First-principles data

r2SCAN+D3(BJ) predicts that FrLuTe₂ (P6₃/mmc) has an electron band mass of 0.43 m_0.

DFT (LDA) gives Zn6S2Te3Se (P1) an electron band mass of 0.11 m_0.

DFT-r2SCAN predicts that Be₂P₂Sr (I4/mmm) has an electron band mass of 0.60 m_0.

DFT-r2SCAN gives AgF₅GaRb (Pmmm) an electron band mass of 0.61 m_0.

DFT-PBEsol predicts that S₂SnZn (C2) has an electron band mass of 0.43 m_0.

HSE12s gives ordered Al₁.₅Ga₀.₅S₁.₅Se₁.₅ (R3) an electron band mass of 0.63 m_0.

DFT-PBEsol predicts that Ca6SeSTe4 (C2/m) (remark: doubtful) has an electron band mass of 0.35 m_0.

HISS gives Li2ZnGeTe4 (I-4) an electron band mass of 0.57 m_0.

SCAN+rVV10 gives Br₂Cl₂Rb₂Zn (I4/mmm) an electron band mass of 0.48 m_0.

mBEEF gives Ca₂GaO₆Sb (I4/m) an electron band mass of 0.34 m_0.

DFT-PBEsol gives Br₂Cs₄FH (P2/m) an electron band mass of 0.63 m_0.

mBJ gives Cd₂MgS₆Zn₃ (P3m1) an electron band mass of 0.29 m_0.